First-principles data

* ScTi4Mn2 in R-3m, no. 166, (02-27)-oriented surface: r²SCAN specific surface energy 1.77 J/m²
* Nb4V3Mn11 in P4/mmm, no. 123, (103)-oriented surface: PBEsol specific surface energy 2.96 J/m²
* NaAlTe2 in Pmc2_1, no. 26, (130)-oriented surface: r²SCAN specific surface energy 0.23 J/m²
* Cu2O3 (copper(III) oxide) in Fdd2, no. 43, (111)-oriented surface: r²SCAN specific surface energy 0.88 J/m²